Simulation summary

Crystal, Space group, Case, Theory, Result
(0001) body-centered cubic vanadium surface, -, slab thickness = 10.6 Å, rev-vdW-DF2, average DOS within approximately ±0.2 eV of the Fermi level 1.561 states/eV per atom
orthorhombic Cd2GeAs4, "Pnma, orthorhombic", "Na substitutional on Cd, 1 out of 8", r²SCAN, ΔE_sub -0.09 eV